DFT results

Crystal & Symmetry & System & Method & Remark & Electron affinity [eV] & measured \\
\hline
KYF4 & - & slab cut parallel to the (11-20) plane, about 8 Å thick (on the ordered crystal's own axes), with Rb for the outermost K & HSE06@PBE & - & 0.9 & - \\
ordered Sn0.5Si0.5O2 & Cmmm, No. 65 & (010) face, 6.4 Å film & HSE06@PBE & - & 5.5 & - \\
zinc-blende Si0.5Ge0.5 & - & (110) face, 9.9 Å film, hydrogen-capped & r2SCAN meta-GGA & - & 3.3 & - \\
SiO2 & I-4, No. 82 & (110) face, 18.5 Å film & DFT-LDA & - & 4.2 & SiO2 (amorphous): electron affinity 0.9 eV (300 K, approximate) \\
PbSnBr6 & R3, No. 146 & 2D sheet, 2 layers & PBE+D3(BJ) & doubtful & 5.3 & - \\
Pb4SnSe5 & R-3m, No. 166 & (11-20) face, 4.3 Å film & r2SCAN meta-GGA & - & 3.2 & - \\
1T-HfSe2 & P-3m1, No. 164 & 2D sheet, 3 layers & PBE+D3(BJ) & - & 5.1 & - \\
4H-Ge & - & (0001) face, 13.1 Å film, hydrogen-capped & r2SCAN+D3(BJ) & - & 4.0 & - \\
MoSeS & C2/m & sheet, 1 layer & r2SCAN+rVV10 & - & 4.1 & - \\
zinc-blende GaAs & F-43m, No. 216 & (110) face, 16.0 Å film & MS2 & - & 4.1 & electron affinity 4.07 eV (single crystal, (110) face, photoelectric threshold minus gap) \\
Sb2Te3 & R-3m, No. 166 & 2D sheet, 2 layers & PBE+D3(BJ) & - & 4.2 & - \\
SiSn & Amm2 & (010) surface, 6.4 Å film, hydrogen-capped & DFT (PBE) & - & 4.0 & - \\
PbSnS2 & R-3m, No. 166 & (10-10) face, 7.1 Å film & DFT (PBEsol) & - & 4.2 & - \\
ordered Sc0.5In0.5N & R-3m, No. 166 & (10-10) face, 3.8 Å film & DFT (PBE) & - & 3.6 & - \\
ordered WS1.5Se0.5 & Cm, No. 8 & 2D sheet, 5 layers & r2SCAN+rVV10 & doubtful: the smearing may have much effect on the result & 5.6 & - \\
1T-PtSSe & - & 2D sheet, 1 layer & PBE+D3(BJ) & doubtful & 4.8 & - \\